With DFT-HSE06, we obtain for a C vacancy near the SiO2/4H-SiC(1-100) interface (2.0 Å into the 4H-SiC from interface 1, at a site bonded to 4 Si) (remark: one site in one model; the defect moves or rebonds away from this site; this method missed its lab check) a Fermi level above the 4H-SiC VBM at which charge states +1 and 0 have equal formation energy of 1.99 eV, a (+1/0) level below EC of 4H-SiC of 1.15 eV, a Fermi level above the amorphous SiO2 VBM at which charge states +1 and 0 have equal formation energy of 4.14 eV and a trap depth below the conduction band of amorphous SiO2, +1/0 transition of 3.33 eV.